When CaAg2Sn3 (space group Immm) is calculated with DFT-r2SCAN, the imaginary part of the dielectric constant due to interband transitions at 3 eV is 11 and the imaginary part of the dielectric constant due to interband transitions at 5 eV is 4.5. When Zr6GaBi2 (space group P-62m, #189) is calculated with DFT-r2SCAN, the imaginary part of the dielectric constant due to interband transitions at 3 eV is 15 and the imaginary part of the dielectric constant due to interband transitions at 5 eV is 7.9. We ran DFT-r2SCAN on Sc4FeCo (space group P4/mmm, #123) and found that its imaginary part of the dielectric constant due to interband transitions at 0.5 eV is 19, its imaginary part of the dielectric constant due to interband transitions at 0.75 eV is 27, its imaginary part of the dielectric constant due to interband transitions at 1 eV is 27, its imaginary part of the dielectric constant due to interband transitions at 1.25 eV is 21, its imaginary part of the dielectric constant due to interband transitions at 1.5 eV is 25 and its imaginary part of the dielectric constant due to interband transitions at 2 eV is 14. We ran DFT-r2SCAN on Y4Pd2Zn (space group R-3m) and found that its imaginary part of the dielectric constant due to interband transitions at 0.5 eV is 89, its imaginary part of the dielectric constant due to interband transitions at 0.75 eV is 68, its imaginary part of the dielectric constant due to interband transitions at 1 eV is 36, its imaginary part of the dielectric constant due to interband transitions at 1.25 eV is 21, its imaginary part of the dielectric constant due to interband transitions at 1.5 eV is 12 and its imaginary part of the dielectric constant due to interband transitions at 2 eV is 7.9. We ran DFT-r2SCAN on LaCuGa (space group C2/m, #12) and found that its imaginary part of the dielectric constant due to interband transitions at 0.5 eV is 71, its imaginary part of the dielectric constant due to interband transitions at 0.75 eV is 32, its imaginary part of the dielectric constant due to interband transitions at 1 eV is 26, its imaginary part of the dielectric constant due to interband transitions at 1.25 eV is 24, its imaginary part of the dielectric constant due to interband transitions at 1.5 eV is 23 and its imaginary part of the dielectric constant due to interband transitions at 2 eV is 21. We ran DFT-r2SCAN on La2Ag4Zn3In (space group P-4m2, #115) and found that its imaginary part of the dielectric constant due to interband transitions at 0.5 eV is 108, its imaginary part of the dielectric constant due to interband transitions at 0.75 eV is 42, its imaginary part of the dielectric constant due to interband transitions at 1 eV is 30, its imaginary part of the dielectric constant due to interband transitions at 1.25 eV is 18, its imaginary part of the dielectric constant due to interband transitions at 1.5 eV is 16 and its imaginary part of the dielectric constant due to interband transitions at 2 eV is 11. We ran DFT-r2SCAN on CaAu3Bi (space group Cmcm, #63) and found that its imaginary part of the dielectric constant due to interband transitions at 0.5 eV is 103, its imaginary part of the dielectric constant due to interband transitions at 0.75 eV is 55, its imaginary part of the dielectric constant due to interband transitions at 1 eV is 35, its imaginary part of the dielectric constant due to interband transitions at 1.25 eV is 26, its imaginary part of the dielectric constant due to interband transitions at 1.5 eV is 19 and its imaginary part of the dielectric constant due to interband transitions at 2 eV is 15. When LaPdAuGa2 (space group P4/nmm, #129) is calculated with DFT-r2SCAN, the imaginary part of the dielectric constant due to interband transitions at 0.5 eV is 74, the imaginary part of the dielectric constant due to interband transitions at 0.75 eV is 78, the imaginary part of the dielectric constant due to interband transitions at 1 eV is 41, the imaginary part of the dielectric constant due to interband transitions at 1.25 eV is 28, the imaginary part of the dielectric constant due to interband transitions at 1.5 eV is 20 and the imaginary part of the dielectric constant due to interband transitions at 2 eV is 16. We ran DFT-r2SCAN on TaPd4Cu (space group C2/m, #12) and found that its imaginary part of the dielectric constant due to interband transitions at 3 eV is 24 and its imaginary part of the dielectric constant due to interband transitions at 5 eV is 7.6. When FeB4 (space group Pnnm, #58) is calculated with DFT-r2SCAN, the imaginary part of the dielectric constant due to interband transitions at 3 eV is 15 and the imaginary part of the dielectric constant due to interband transitions at 5 eV is 11. We ran DFT-r2SCAN on ScZn11Ge (space group C2/m, #12) and found that its imaginary part of the dielectric constant due to interband transitions at 0.5 eV is 82, its imaginary part of the dielectric constant due to interband transitions at 0.75 eV is 59, its imaginary part of the dielectric constant due to interband transitions at 1 eV is 59, its imaginary part of the dielectric constant due to interband transitions at 1.25 eV is 54, its imaginary part of the dielectric constant due to interband transitions at 1.5 eV is 44 and its imaginary part of the dielectric constant due to interband transitions at 2 eV is 39. When CaIr4Ga6 (space group I-42m, #121) is calculated with DFT-r2SCAN, the imaginary part of the dielectric constant due to interband transitions at 3 eV is 9.7 and the imaginary part of the dielectric constant due to interband transitions at 5 eV is 8.2. We ran DFT-r2SCAN on ScAuGa5 (space group P4/mmm, #123) and found that its imaginary part of the dielectric constant due to interband transitions at 0.5 eV is 80, its imaginary part of the dielectric constant due to interband transitions at 0.75 eV is 56, its imaginary part of the dielectric constant due to interband transitions at 1 eV is 46, its imaginary part of the dielectric constant due to interband transitions at 1.25 eV is 33, its imaginary part of the dielectric constant due to interband transitions at 1.5 eV is 29 and its imaginary part of the dielectric constant due to interband transitions at 2 eV is 27. When CuHg2GaSe4 (space group I-4, #82) is calculated with r2SCAN+rVV10, the imaginary part of the dielectric constant due to interband transitions at 0.5 eV is 3.7, the imaginary part of the dielectric constant due to interband transitions at 0.75 eV is 3.4, the imaginary part of the dielectric constant due to interband transitions at 1 eV is 3.3, the imaginary part of the dielectric constant due to interband transitions at 1.25 eV is 3.4, the imaginary part of the dielectric constant due to interband transitions at 1.5 eV is 4.1 and the imaginary part of the dielectric constant due to interband transitions at 2 eV is 8.7. We ran DFT-r2SCAN on Pt6InGa (space group P4/mmm) and found that its imaginary part of the dielectric constant due to interband transitions at 3 eV is 15 and its imaginary part of the dielectric constant due to interband transitions at 5 eV is 7.8. We ran DFT-r2SCAN on NdRhIn (space group P-62m) and found that its imaginary part of the dielectric constant due to interband transitions at 0.5 eV is 99, its imaginary part of the dielectric constant due to interband transitions at 0.75 eV is 58, its imaginary part of the dielectric constant due to interband transitions at 1 eV is 32, its imaginary part of the dielectric constant due to interband transitions at 1.25 eV is 27, its imaginary part of the dielectric constant due to interband transitions at 1.5 eV is 18 and its imaginary part of the dielectric constant due to interband transitions at 2 eV is 17. When TaRh4In3 (space group P4/mmm, #123) is calculated with DFT-r2SCAN, the imaginary part of the dielectric constant due to interband transitions at 0.5 eV is 54, the imaginary part of the dielectric constant due to interband transitions at 0.75 eV is 46, the imaginary part of the dielectric constant due to interband transitions at 1 eV is 31, the imaginary part of the dielectric constant due to interband transitions at 1.25 eV is 21, the imaginary part of the dielectric constant due to interband transitions at 1.5 eV is 18 and the imaginary part of the dielectric constant due to interband transitions at 2 eV is 18. We ran DFT-r2SCAN on V3W2Ru (space group P4/mmm, #123) and found that its imaginary part of the dielectric constant due to interband transitions at 3 eV is 23 and its imaginary part of the dielectric constant due to interband transitions at 5 eV is 16. When BaAuP (space group P63/mmc) is calculated with r2SCAN+rVV10, the imaginary part of the dielectric constant due to interband transitions at 3 eV is 8.7 and the imaginary part of the dielectric constant due to interband transitions at 5 eV is 7.4. We ran DFT-r2SCAN on Ti8Zn (space group I4/mmm, #139) and found that its imaginary part of the dielectric constant due to interband transitions at 0.5 eV is 99, its imaginary part of the dielectric constant due to interband transitions at 0.75 eV is 58, its imaginary part of the dielectric constant due to interband transitions at 1 eV is 50, its imaginary part of the dielectric constant due to interband transitions at 1.25 eV is 35, its imaginary part of the dielectric constant due to interband transitions at 1.5 eV is 28 and its imaginary part of the dielectric constant due to interband transitions at 2 eV is 22. We ran r2SCAN+rVV10 on Sr3Y3MgTe8 (space group R-3m, #166) and found that its imaginary part of the dielectric constant due to interband transitions at 0.5 eV is 0.21, its imaginary part of the dielectric constant due to interband transitions at 0.75 eV is 0.05, its imaginary part of the dielectric constant due to interband transitions at 1 eV is 0.61, its imaginary part of the dielectric constant due to interband transitions at 1.25 eV is 0.62, its imaginary part of the dielectric constant due to interband transitions at 1.5 eV is 0.18 and its imaginary part of the dielectric constant due to interband transitions at 2 eV is 0.50. When La3Ni3Zn (space group Cmcm, #63) is calculated with DFT-r2SCAN, the imaginary part of the dielectric constant due to interband transitions at 0.5 eV is 84, the imaginary part of the dielectric constant due to interband transitions at 0.75 eV is 55, the imaginary part of the dielectric constant due to interband transitions at 1 eV is 43, the imaginary part of the dielectric constant due to interband transitions at 1.25 eV is 33, the imaginary part of the dielectric constant due to interband transitions at 1.5 eV is 28 and the imaginary part of the dielectric constant due to interband transitions at 2 eV is 21. We ran DFT-r2SCAN on HfPt2Ag (space group P4/mmm) and found that its imaginary part of the dielectric constant due to interband transitions at 3 eV is 13 and its imaginary part of the dielectric constant due to interband transitions at 5 eV is 14. When MgAg12In3 (space group P4/mmm, #123) is calculated with DFT-r2SCAN, the imaginary part of the dielectric constant due to interband transitions at 3 eV is 6.4 and the imaginary part of the dielectric constant due to interband transitions at 5 eV is 3.3.